Within RPBE//rev-vdW-DF2, the reaction Al(Me-amd)(CH3)* → Al(Me-amd)* + CH3* on Al/Cu-terminated η2-CuAl(001) (axes b < c < a) (Me-amd: N,N'-dimethylacetamidinate) (remark: this method puts whole depositions too far uphill) is found to have an energy change of the surface reaction, each species adsorbed on its own of 0.85 eV.
the reaction CH4* → CH3* + H* on Si/Ti-terminated Ti5Si3(0001) was studied in rev-vdW-DF2 (remark: not checked against measurements; the program warned about an electronic state), where its energy change of the surface reaction, each species adsorbed on its own equals -1.86 eV.
Within optB88-vdW//rev-vdW-DF2, the reaction Al(N(CH3)2)2(dmap)* → Al(N(CH3)2)2* + dmap* on Al-terminated Ni2Al3(10-11) (dmap: 1-dimethylamino-2-propoxide) (remark: this method puts whole depositions too far uphill) is found to have an energy change of the surface reaction, each species adsorbed on its own of -0.07 eV.
Within rev-vdW-DF2, the reaction N2H4* → 2 NH2* on Ru(0001) precovered with 2.0 tmm per nm² (1.02 nm² cell, tmm: trimethylenemethane) (remark: not checked against measurements) is found to have an energy change of the surface reaction, each species adsorbed on its own of -1.83 eV.
The reaction C3H7* → H* + C3H6(g) (β-hydride elimination; the group's β H atom goes to the Ge atom that bore the alkyl) at the two atoms of one dimer (Ge-C3H7 and Ge-H) on otherwise hydrogen-covered germanium (001)-(2×1) surface (surface cell area 2.56 nm²) was studied in RPBE//r2SCAN+rVV10 (remark: not checked against measurements), where its net reaction energy to the desorbed, separated products equals 0.83 eV, its reaction energy with products still adsorbed equals 1.11 eV and its desorption energy of the volatile product equals -0.28 eV.
Within r2SCAN+rVV10//rev-vdW-DF2, HCOOH* → CHOH* + O* on EtCp-precovered Ir(111) (1.2 EtCp/nm²) (1.61 nm² surface supercell) (remark: not checked against measurements) is found to have an energy change of the surface reaction, each species adsorbed on its own of 0.16 eV.
The reaction Cl* + H* → HCl(g) (recombinative desorption) at two top atoms that face each other across a trough (Al-Cl and Sb-H) on otherwise clean AlSb(110) surface (surface cell area 1.61 nm²) was studied in rev-vdW-DF2//r2SCAN+rVV10 (remark: not checked against measurements), where its net reaction energy to the desorbed, separated products equals 1.24 eV.
The reaction O-H* + (O)2Zr(NMe2)2* → (O)3Zr(NMe2)* + HNMe2 (later ligand exchange; following O-H* + Zr(NMe2)4 → O-Zr(NMe2)3* + HNMe2 and then O-H* + O-Zr(NMe2)3* → (O)2Zr(NMe2)2* + HNMe2; the grafted Zr is bonded to two O and one OH of the surface) on hydroxylated α-Al2O3(0001) surface with 15.3 nm⁻² of bridging OH (1.37 nm² surface cell) was studied in rev-vdW-DF2//r2SCAN+rVV10 (remark: not checked against measurements), where its E(separated products) − E(initial state) equals 0.07 eV, its ΔE_rxn to the adsorbed products, prior to product desorption equals -0.90 eV and its energy of desorption of the volatile reaction product equals 0.97 eV.